DFT results

AgZn2InTe4 (silver zinc indium telluride) (space group I-42m)
functional: Boltzmann equation in r2SCAN
share of the lattice thermal conductivity that is tunnelling between modes at 300 K by the Boltzmann equation in r2SCAN: 2.00 %
ratio of the best direction's lattice thermal conductivity to the worst's at 300 K by the Boltzmann equation in r2SCAN: 1.07
lattice thermal conductivity in its worst direction at 300 K by the Boltzmann equation in r2SCAN: 3.58 W/(m K)
mean width of the phonons, as a share of their frequency, at 300 K by the Boltzmann equation in r2SCAN: 1.70 %
mean lattice thermal conductivity in r2SCAN at 300 K: 3.8 W/(m K)

Zn2SiO5 (space group Imm2)
functional: Boltzmann equation in r2SCAN
share of the lattice thermal conductivity that is tunnelling between modes at 300 K by the Boltzmann equation in r2SCAN: 3.79 %
ratio of the best direction's lattice thermal conductivity to the worst's at 300 K by the Boltzmann equation in r2SCAN: 1.29
lattice thermal conductivity in its worst direction at 300 K by the Boltzmann equation in r2SCAN: 5.82 W/(m K)
mean width of the phonons, as a share of their frequency, at 300 K by the Boltzmann equation in r2SCAN: 2.26 %
mean lattice thermal conductivity in r2SCAN at 300 K: 6.83 W/(m K)

Sc4In2O9 (scandium indium oxide) (space group P-3c1)
functional: Boltzmann equation in r2SCAN
share of the lattice thermal conductivity that is tunnelling between modes at 300 K by the Boltzmann equation in r2SCAN: 6.09 %
ratio of the best direction's lattice thermal conductivity to the worst's at 300 K by the Boltzmann equation in r2SCAN: 1.05
lattice thermal conductivity in r2SCAN at 300 K in the worst direction: 9.49 W/(m K)
mean width of the phonons, as a share of their frequency, at 300 K by the Boltzmann equation in r2SCAN: 1.65 %
mean lattice thermal conductivity at 300 K by the Boltzmann equation in r2SCAN: 9.66 W/(m K)

NbO(AsO4) (space group P4/n)
functional: Boltzmann equation in r2SCAN
share of the lattice thermal conductivity that is tunnelling between modes at 300 K by the Boltzmann equation in r2SCAN: 3.00 %
ratio of the best direction's lattice thermal conductivity to the worst's at 300 K by the Boltzmann equation in r2SCAN: 1.87
lattice thermal conductivity in its worst direction at 300 K by the Boltzmann equation in r2SCAN: 5.81 W/(m K)
mean width of the phonons, as a share of their frequency, at 300 K by the Boltzmann equation in r2SCAN: 1.30 %
mean lattice thermal conductivity in r2SCAN at 300 K: 9.18 W/(m K)

ordered Mg0.8Zn0.2Se (space group R3m)
functional: Boltzmann equation in r2SCAN
share of the lattice thermal conductivity that is tunnelling between modes at 300 K by the Boltzmann equation in r2SCAN: 0.92 %
ratio of the best direction's lattice thermal conductivity to the worst's at 300 K by the Boltzmann equation in r2SCAN: 1.41
lattice thermal conductivity in r2SCAN at 300 K in the worst direction: 11.01 W/(m K)
mean width of the phonons, as a share of their frequency, at 300 K by the Boltzmann equation in r2SCAN: 0.81 %
mean lattice thermal conductivity at 300 K by the Boltzmann equation in r2SCAN: 14.02 W/(m K)

Sb2OSe2 (space group C2/m)
functional: Boltzmann equation in r2SCAN+rVV10
share of the lattice thermal conductivity that is tunnelling between modes at 300 K by the Boltzmann equation in r2SCAN: 9.75 %
ratio of the best direction's lattice thermal conductivity to the worst's at 300 K by the Boltzmann equation in r2SCAN: 5.46
lattice thermal conductivity in its worst direction at 300 K by the Boltzmann equation in r2SCAN: 0.84 W/(m K)
mean width of the phonons, as a share of their frequency, at 300 K by the Boltzmann equation in r2SCAN: 5.21 %
mean lattice thermal conductivity in r2SCAN with dispersion forces at 300 K: 2.15 W/(m K)

ferroelectric LiTaO3 (space group R3c)
functional: Boltzmann equation in r2SCAN
share of the lattice thermal conductivity that is tunnelling between modes at 300 K by the Boltzmann equation in r2SCAN: 6.26 %
ratio of the best direction's lattice thermal conductivity to the worst's at 300 K by the Boltzmann equation in r2SCAN: 1.39
lattice thermal conductivity in r2SCAN at 300 K in the worst direction: 5.95 W/(m K)
mean width of the phonons, as a share of their frequency, at 300 K by the Boltzmann equation in r2SCAN: 2.59 %
mean lattice thermal conductivity at 300 K by the Boltzmann equation in r2SCAN: 6.73 W/(m K)
observed: thermal conductivity = 4.4 W/(m K) (298 K)

ordered Ga0.5Al0.5N (space group P3m1)
functional: Boltzmann equation in r2SCAN
share of the lattice thermal conductivity that is tunnelling between modes at 300 K by the Boltzmann equation in r2SCAN: 0.00 %
ratio of the best direction's lattice thermal conductivity to the worst's at 300 K by the Boltzmann equation in r2SCAN: 1.60
lattice thermal conductivity in its worst direction at 300 K by the Boltzmann equation in r2SCAN: 132.81 W/(m K)
mean width of the phonons, as a share of their frequency, in r2SCAN at 300 K: 0.3 %
mean lattice thermal conductivity at 300 K by the Boltzmann equation in r2SCAN: 186.23 W/(m K)